Within HSE06, NaKGe₂As₂(11-20) (P3m1, No. 156) (7.6 Å thick film) is found to have an ionization potential of 3.35 eV.
Within TM, Ni₂CoVSi₅(010) (Imm2, No. 44) (3.8 Å thick film) is found to have an ionization potential of 4.53 eV.
The (100) surface of LiBaGaP2 (C2/m) (5.4 Å film) was studied in HSE12, where its ionization potential equals 4.09 eV.
Within r²SCAN, Cs₂SbOF₅(100) (I4mm, No. 107) (9.5 Å thick film) is found to have an ionization potential of 6.32 eV.
The (010) surface of LiAg3Ru2O6 (C2/m) (4.4 Å film) was studied in HSE06, where its ionization potential equals 5.83 eV.
SrHOBr(010) (C2/m, No. 12) (4.2 Å thick film) was studied in MS1, where its ionization potential equals 6.23 eV.
HgAg₂SiSe₃Te(010) (Cm, No. 8) (8.3 Å thick film) was studied in HSE06, where its ionization potential equals 6.21 eV.
Within HISS, ThCl₄(100) (I4₁/a, No. 88) (6.4 Å thick film) (remark: doubtful: the cells may differ in a second way, such as a distortion that only some of them made, so their differences needn't come from the stated change) is found to have an ionization potential of 9.77 eV.
Within AM05, Zn₄HgSe₂Te₃(11-20) (R3m, No. 160) (4.2 Å thick film) is found to have an ionization potential of 5.44 eV.
AlScN₂(100) (P4/nmm, No. 129) (12.3 Å thick film) was studied in r²SCAN, where its ionization potential equals 4.00 eV.
Within GGA-PBEsol, Ca₂SiO₄(001) (C2/c, No. 15) (8.9 Å thick film) is found to have an ionization potential of 6.54 eV.
Within HSEsol, a 2D slab of RhTeCl (C2/m, No. 12) (1-layer) is found to have an ionization potential of 6.45 eV.
GaAgTe₂(010) (P2₁/c, No. 14) (8.2 Å thick film) was studied in GGA-PBEsol, where its ionization potential equals 5.12 eV.
Within HLE17, Ra₂Si(110) (Fm-3m, No. 225) (11.4 Å thick film) is found to have an ionization potential of 2.63 eV.
The (010) surface of FeNb2O6 (C2/m) (7.5 Å film) was studied in r2SCAN+rVV10, where its ionization potential equals 3.86 eV.
Within HSE06, a neutral Se vacancy (site 2 of 3) in a sheet of In4S2Se3Te (20-atom cell) (remark: doubtful) is found to have an ionization potential of 6.42 eV.
CaKClBr₂(100) (Cmcm, No. 63) (8.4 Å thick film) was studied in r²SCAN, where its ionization potential equals 6.24 eV.
The (010) surface of SrTlO2Br (P21/m) (8.7 Å film) was studied in LAK, where its ionization potential equals 5.89 eV.
Within GGA-PBEsol, a thin (11-20)-oriented layer of KCs₄H₅ (thickness ≈ 9 Å, indices referred to the ordered cell, Rb substituted for the outermost Cs) is found to have an ionization potential of 3.27 eV.
Within r2SCAN+D3(BJ), a 2D slab of W₃S₄Te₂ (Cm, No. 8) (layer count 2) (remark: doubtful) is found to have an ionization potential of 3.62 eV.
α-RuP₄(010) (P2₁/c, No. 14) (4.7 Å thick film) was studied in HSEsol, where its ionization potential equals 5.78 eV.
Within sX-LDA, a thin (110)-oriented layer of AuBa₂Sb (thickness ≈ 12 Å, indices referred to the ordered cell, Bi substituted for the outermost Sb) is found to have an ionization potential of 3.17 eV.
Within r²SCAN, HgLiKF₆(11-20) (P312, No. 149) (5.4 Å thick film) is found to have an ionization potential of 8.23 eV.
SnCdK₂S₄(100) (C2, No. 5) (10.6 Å thick film) was studied in r²SCAN, where its ionization potential equals 5.97 eV.